DFT results

MoTlOCl4 (C2) was studied in DFT-LDA (remark: doubtful), where its formation energy per atom equals -1.49 eV/atom. The (11$\bar{2}$0) facet of AgCl$_6$CsTe (P312, no. 149) (6.9 Å film) was studied in HSE06 hybrid DFT, where its calculated minimum direct band gap equals 3.347 eV. Al-site Sn in A15 AlV$_3$ (1 in 8) was studied in TPSS (remark: doubtful: it includes the strain energy of another functional's geometry), where its energy of substitution equals 0.09 eV. Within r2SCAN meta-GGA, a neutral Mg-on-Y antisite in AuMg$_2$Y (F$\bar{4}$3m, no. 216) (32-atom cell) is found to have a density of states within about 0.4 eV of the Fermi energy of 0.470 states/eV per atom.